zircon scandium vanadate was studied in r²SCAN, of the electrons alone, at long wavelengths, where its birefringence equals 0.188 and its refractive index equals 2.160.

Within r2SCAN, trigonal Ti-In compound Ti2In (P-3m1, no. 164) is found to have an energy of formation of -0.22 eV/atom.

Sr3Cr2O8 (R-3m) was studied in r2SCAN, where its energy of formation equals -2.71 eV/atom.

monoclinic palladium gold telluride (PdAuTe4) (P2/m, no. 10) was studied in r2SCAN, where its density equals 8.38 g/cm³, its energy above competing phases equals 3 meV/atom, its cohesive energy equals 2.97 eV/atom and its states at Fermi level equals 0.47 per eV per atom.